{"compound": "RbLiCl2", "space_group": "P4/nmm", "system": "Br_Cl (4-fold site), 3.12% Br-doped", "method": "HSE06", "length of lattice vector a [angstrom]": 4.799, "lattice parameter c [angstrom]": 9.274, "average nearest-neighbor distance at the 4-coordinate dopant site [angstrom]": 2.632, "volume change per atom [%]": 0.710}
{"compound": "Hf6In2N", "space_group": "P-3m1", "method": "PET-OMAD-S (machine-learned potential)", "C44 [GPa]": 53.00, "Poisson's ratio (Voigt–Reuss–Hill average)": 0.304, "polycrystalline longitudinal sound velocity [km s⁻¹]": 3.839, "polycrystalline shear wave velocity [km s⁻¹]": 2.038, "Debye temperature Θ_D from the average sound velocity [K]": 254.1}
{"compound": "Hf4NbC2N3", "space_group": "Cm", "system": "neutral v_Hf (site 2 of 4), 30-atom supercell", "method": "PBEsol", "N(E) within ~0.4 eV of E_F [states/eV per atom]": 0.236}
{"compound": "SnGe11", "space_group": "Cm", "system": "In_Sn, 1-in-4 replacement", "method": "r2SCAN", "substitution energy [eV]": 0.32}
{"compound": "SrCaPd2Ag2", "space_group": "Imm2", "method": "HSE12", "calculated energy gap [eV]": 0.00}
{"compound": "SrRh6SbAs3", "space_group": "P-6m2", "method": "optB88-vdW", "N(E) within ~0.4 eV of E_F [states/eV per atom]": 0.525}
{"compound": "PtAg3", "space_group": "P-6m2", "system": "Pd_Pt, 1-in-9 replacement", "method": "HSE06", "N(E) within ~0.4 eV of E_F [states/eV per atom]": 0.278}
{"compound": "Nb14ZnSn", "space_group": "P4/mmm", "system": "neutral v_Nb (site 5 of 5), 32-atom supercell", "method": "r2SCAN", "N(E) within ~0.4 eV of E_F [states/eV per atom]": 1.000}